Simulation summary

Formula & System & Functional & Remark & Result \\
\hline
Ge(111), with one H on each top Ge atom & etch step (*Ge)GeH(OH)2 + HCl(g) → *GeH + GeHCl(OH)2(g) (HCl breaking the last Ge-Ge back bond), 1.25 nm² cell & HSE06-D3(BJ)//r2SCAN+rVV10 & its k-points omit Γ, so the gap may be too wide & lowest unoccupied level of the slab (after the step, with any gaseous product gone, relative to vacuum) -3.05 eV \\
bare cubic TaN(100), distorted & surface Ta atom (bonded to 5 N, and to Cl of the adsorbate; 0.6 Å below the adsorbate-free surface's top heavy atom; one of 3 alike) beside reacted InCl3 (split into Cl2In (on Ta) and Cl (on Ta)), coverage 0.65 per nm² & PBEsol ΔSCF on r2SCAN+rVV10 geometries & its lab check passed, but had no case like this; the thin slab distorts; the surface is metastable, as it has a lower form; the slab is probably too thin, so it may be 0.4 eV off; its calibration, in a metal, may not carry over; other products may be lower & core-level Ta 4f7/2 binding energy (from the Fermi level, calibrated to one measured line) 23.89 eV \\